Calculated properties

With rev-vdW-DF2, we obtain for the band of the Si-O stretch of OH bonded to Si (the higher in wavenumber of 2 such; one mode per cell) at the reacting site before the step Hf-O-H* + SiMe3(NMe2) → Hf-O-SiMe3* + HNMe2 (earlier: HfCl4 binds at O-H and loses Cl as HCl, then H2O replaces the grafted group's Cl with OH, releasing HCl (three times)) on Q³ α-cristobalite SiO₂(101) surface (4.9 SiOH nm⁻²) (simulation cell of 1.6 nm²) an avg. bond length (stretching bonds) of 1.630 Å.